First-principles data

Compound  Functional  Remark  Adatom–Co bond length (shortest) at the lowest-barrier diffusion transition state [Å]  Elevation above the unadsorbed surface's outermost atom at the activated state of the easiest hop [Å]  Bader charge at the transition state of the lowest-barrier hop [e]  abs(μ_spin) on the adatom (Hirshfeld, easiest-hop saddle) [μ_B]
a single Mo adatom on Co(0001) with W in a quarter of its top layer  RPBE  the added element's arrangement is assumed  2.19  1.78  0.24  0.08